DFT results

| formula | symmetry | system | observed | method | computed band gap [eV] |
|---|---|---|---|---|---|
| Ag1 Cu3 Nb4 O12 | #1 | external pressure of 7.5 GPa | - | DD-RSH-CAM | 2.40 |
| Ta2NbN3 | P-6 | +1.5% biaxial strain in the (0001) plane, other dimensions held | - | DFT-PBEsol | 0.00 |
| Cr1 Li1 O2 | #12 | - | - | DFT-HSE06 | 4.74 |
| O4 Sn1 W1 | #198 | - | band gap = 2.7 eV (β (cubic), direct, approximate) | r2SCAN+rVV10 | 3.81 |
| Ga7AlSe5S3 | P3m1 | +6.75% shear strain between [1-100] and [11-20] | - | HSE06+D3 | 1.84 |
| BeCd2HgS4 | I-42m | - | - | DFT-PBEsol | 1.18 |
| TlSe-type InGaTe$_{2}$ | #140 | - | - | DFT-HSE06 | 0.22 |
| CoPt2Cu2Al | Fmm2 | at 12 GPa | - | PBEsol+DMFT | 0.00 |